Computed values

Zr<sub>2</sub>Ir (I4/mcm, no. 140) | r²SCAN | density of states within about 0.4 eV of the Fermi energy: 0.980 states/eV per atom